Relaxed structures from a DFT study of the aqueous cleavage of the Si-Si bond of SiH(SiH3)2-SiH3 (a cluster model of silicon) by F⁻; 1 further explicit water

They can include metastable forms and fragments. Learned potentials proposed many of the starting structures.

The reactants' complex (1 F, 12 H, 1 O and 4 Si atoms, charge -1, singlet), relaxed in B3LYP-D4 in a continuum of water:
18
pbc="F F F"
Si 1.771 -1.879 -0.261
Si 0.267 -0.377 -1.231
Si 0.822 1.822 -0.668
Si -1.92 -0.858 -0.568
F 0.1 -0.148 1.384
O -1.213 1.493 2.779
H 1.082 -2.884 0.591
H 2.517 -2.654 -1.299
H 2.8 -1.187 0.559
H 0.354 -0.517 -2.725
H 1.166 2.631 -1.877
H -0.308 2.525 -0.005
H 2.007 1.886 0.228
H -2.782 -1.211 -1.738
H -2.572 0.306 0.087
H -1.983 -2.021 0.356
H -1.417 2.23 2.186
H -0.691 0.841 2.203

The products' complex (1 F, 12 H, 1 O and 4 Si atoms, charge -1, singlet), relaxed in B3LYP-D4 in a continuum of water:
18
pbc="F F F"
Si -1.225 -1.79 -0.419
Si 0.348 -0.546 -1.664
Si 0.614 1.748 -1.179
Si -0.084 0.632 2.62
F -1.075 -0.03 -2.735
O 1.798 -1.116 -0.761
H -0.749 -2.17 0.946
H -2.529 -1.089 -0.227
H -1.557 -3.08 -1.102
H 0.946 -1.122 -2.904
H 1.3 2.462 -2.301
H 1.44 2.022 0.036
H -0.678 2.467 -0.976
H -0.782 -0.155 3.665
H 1.133 -0.094 2.185
H 0.3 1.956 3.169
H -0.987 0.822 1.46
H 1.789 -0.916 0.187

An intermediate (1 F, 12 H, 1 O and 4 Si atoms, charge -1, singlet), relaxed in B3LYP-D4 in a continuum of water:
18
pbc="F F F"
Si -0.806 -1.383 -1.27
Si -1.55 0.583 -0.22
Si -0.45 2.548 -0.881
Si 1.645 0.1 1.432
F -3.127 0.775 -0.748
O 1.681 -3.272 1.756
H -0.574 -2.468 -0.281
H -1.818 -1.868 -2.251
H 0.461 -1.131 -2.002
H -1.741 0.448 1.244
H -0.003 3.347 0.288
H -1.364 3.404 -1.693
H 0.73 2.224 -1.723
H 1.149 1.169 2.401
H 2.597 1.009 0.656
H 0.475 0.274 0.432
H 1.736 -2.277 1.718
H 0.96 -3.483 1.142

An intermediate (1 F, 12 H, 1 O and 4 Si atoms, charge -1, singlet), relaxed in B3LYP-D4 in a continuum of water:
18
pbc="F F F"
Si -1.575 2.045 -0.004
Si -0.818 -0.325 0.034
Si 0.504 0.138 1.912
Si 0.184 -0.017 -2.061
F -0.381 -2.144 0.077
O 2.186 -2.885 -0.139
H -0.566 3.105 -0.349
H -2.689 2.287 -0.984
H -2.151 2.531 1.299
H -2.245 -0.744 0.17
H 1.435 -0.943 2.351
H 1.339 1.346 1.652
H -0.352 0.464 3.09
H 1.308 0.954 -1.915
H 0.746 -1.231 -2.72
H -0.772 0.59 -3.033
H 1.242 -2.617 -0.049
H 2.606 -2.555 0.669
